[r2SCAN+rVV10] polar orthorhombic (Pca21) ZrO2 with Ca on 6.25% of the cation sites and W on 6.25% of the cation sites, zero stress, single Zr28Ca2W2O64 SQS cell, homogeneous polarization switching with polar and spacer layers interchanged (remark: not checked against measurements): polarization reversal barrier = 27.6 meV per formula unit, ΔE between final and initial polarization states, E_final − E_initial, with dopants kept on their original sites = -3.6 meV per formula unit, Psp (half the switching charge along c) = 53.1 μC/cm²
[B3LYP-D4/C-PCM] acidic Sc–N hydrolysis (cluster: Sc(OH)F(H2O)-NHSc(OH)2(H2O), model for: ScN, etchant: aq. H3O⁺), reactants plus 3 explicit H2O, etchant conc. 1 M, hydrolysis route (remark: this method missed its lab check; the metal has fewer neighbors than in many solids, so may react far more easily than its film; the metal may hold too few waters; ωB97M-V's barriers on metals are below measured ones; forms with a further bridge, which can be much lower, were left out): Gibbs free energy increase at 25 °C between the two points that define the ωB97M-V barrier = 54.4 kJ/mol
[PBEsol on HSE06 geometries] rutile TiO2 [P42/mnm, No. 136], point defect Os_Ti, charge +2, spin 1, about C2h symmetry, nucleus: O with 1 Os at 1.87 Å and 2 Ti at 2.09 to 2.10 Å, 1.87 Å from the atom with the most spin, mean of 2 alike: isotropic part of the ¹⁷O hyperfine tensor = -0.09 MHz, A_dip(¹⁷O) (A∥ = A_iso + 2A_dip) = -7.55 MHz, oxygen-17 quadrupole coupling constant (QCC) = -1.28 MHz, net spin within the atom's Voronoi cell = 0.099 electrons
[HSE06 ΔSCF on r2SCAN geometries] monoclinic Ga2O3, Ge_Ga-Mg_Ga, charge 0, on the Ga site with 4 O at 1.84 to 1.87 Å and the Ga site with 6 O at 1.94 to 2.07 Å, atom: O with 1 Ge at 1.74 Å, 1 Ga at 1.98 Å and 1 Mg at 2.08 Å, 1.7 Å from the defect (remark: such values missed their lab check): ΔEB(O 1s) relative to the same site in the perfect lattice = 0.36 eV, O 1s core-level binding energy shift relative to the average over O sites in the perfect crystal = 0.13 eV
[r2SCAN+rVV10 on rescaled r2SCAN geometries] orthorhombic RhSi [Pnma, No. 62], point defect He_i, helium pressure of 1 bar, provided no compound is formed (remark: not checked against measurements): log10 of the helium solubility (atoms per host atom) at 100 °C = -58.8, log10 of the helium solubility (atoms per host atom) at 400 °C = -35.6, log10 of the helium solubility (atoms per host atom) at 800 °C = -24.9
[r2SCAN meta-GGA] amorphous In-Ga oxide (In:Ga = 2:1), O atom (bonded to 2 In and 1 Ga; 3.16 Å from the defect) at an O vacancy holding two H (charge +2; as one H on metal and a hydroxyl; the missing O was bonded to 2 In and 2 Ga; nearest metals Ga at 1.9 Å, In at 2.2 Å, In at 2.3 Å, Ga at 3.3 Å and Ga at 3.5 Å) (remark: not checked against measurements; a learned potential made the glass; without the cell's charged background, about 0.2 eV higher per unit of positive charge; with the core hole its sign may differ): initial-state chemical shift of the O 1s binding energy from its mean in the defect-free film = 0.04 eV, defect-induced initial-state shift in the O 1s binding energy of the same atom = 0.05 eV
[r2SCAN meta-GGA] amorphous oxide of In and Ga in the atomic ratio 1:5, Ga atom (neighbours O at 1.83, 1.86 and 1.87 Å; H at 1.58 Å; nearest metal Ga at 2.93 Å; 1.58 Å from the defect) at an O vacancy holding two H (charge 0; as two H on metals; the missing O was bonded to 3 Ga; nearest metals Ga at 1.9 Å, Ga at 2.0 Å, Ga at 2.1 Å, Ga at 3.7 Å and Ga at 3.9 Å) (remark: not checked against measurements; a learned potential made the glass; with the core hole its sign may differ): initial-state chemical shift of the Ga 1s binding energy from its mean in the defect-free film = 0.31 eV, defect-induced initial-state shift in the Ga 1s binding energy of the same atom = -0.19 eV
[r2SCAN molecular dynamics] Sb2Te3, recoiling Te atom, quintuple-layer tetradymite, 3 bonded Sb, 140 atoms at 0 K with the r2SCAN+rVV10 lattice, PKA direction roughly 3° from [0001], 53° from pointing at a bonded neighbour, its line passing 2.3 Å from the Te atom 3.8 Å ahead, a single 11.9 eV recoil event: instantaneous KE of the primary recoil (t = 7.85 fs) = 11.61 eV, instantaneous KE of the primary recoil (t = 10.54 fs) = 11.37 eV, instantaneous KE of the primary recoil (t = 16 fs) = 10.69 eV, instantaneous KE of the primary recoil (t = 24.58 fs) = 9.32 eV, instantaneous KE of the primary recoil (t = 37.08 fs) = 7.46 eV, instantaneous KE of the primary recoil (t = 54.73 fs) = 5.78 eV
[LAK on r2SCAN geometries] amorphous oxide of In and Zn in the atomic ratio 5:1, O atom (bonded to 4 In; 2.70 Å from the defect) at an O vacancy (charge 0; the missing O was bonded to 2 In and 2 Zn; nearest metals In at 1.6 Å, Zn at 1.9 Å, In at 2.2 Å, Zn at 2.7 Å and In at 3.8 Å) (remark: such values missed their lab check; a learned potential made the glass; it may ionize in a larger cell): ¹⁷O quadrupole coupling constant (C_Q) = 2.01 MHz
[transition-state theory on HSE06//r2SCAN+rVV10 with r2SCAN+rVV10's prefactor] Zr monomer on bare GaN(10-10) (remark: the same calculation in r2SCAN+rVV10 missed its lab check on barriers; the adatom is metastable, as it's lower once it enters or rearranges the surface; assumes that the spin changes freely along the path): Γ_hop per path in the easiest direction at 25 °C = 2.1e-09 s⁻¹, Γ_hop per path in the easiest direction at 100 °C = 4.7e-05 s⁻¹, Γ_hop per path in the easiest direction at 250 °C = 4.3 s⁻¹, Γ_hop per path in the easiest direction at 400 °C = 2400 s⁻¹
[ωB97M-V//r2SCAN+rVV10] bare α-Fe2O3(01-12), reaction Fe* + CH3OH(g) → Fe(OCH3)* + H* (on O) at a top Fe atom (originally bonded to 5 O), 1.35 nm² cell (remark: not checked against measurements): ligand uptake energy (negative = exothermic) = -1.37 eV
[DFT (PBEsol)] cubic ZrN [Fm-3m, No. 225], randomly placed F atoms on N sites, c = 2.9/100 per lattice site, or 6% relative to N sites only: typical F–F nearest-neighbor distance = 4.87 Å, typical nearest-neighbor distance from F to N = 3.14 Å, typical nearest-neighbor distance from F to Zr = 2.40 Å, typical N–N nearest-neighbor distance = 3.20 Å, typical nearest-neighbor distance from N to Zr = 2.27 Å, typical Zr–Zr nearest-neighbor distance = 3.12 Å